DFT results

Within GAM, Zr2ScPt3Pd3In3 [Imm2] (remark: doubtful: the cell and its end members may not have kept one structure) is found to have an energy of mixing from ScPtPdIn and ZrPtPdIn in the F-43m structure of 1.444 meV/atom.
Within LDA, ZrSc2Pt3Pd3In3 [Imm2] (remark: doubtful: it includes the strain energy of another functional's geometry) is found to have an energy of mixing from ScPtPdIn and ZrPtPdIn in the F-43m structure of -0.417 meV/atom.